Within GGA-PBEsol, TaN in P63/mmc (remark: doubtful) is found to have an average Fermi velocity of 4.862 10⁵ m/s.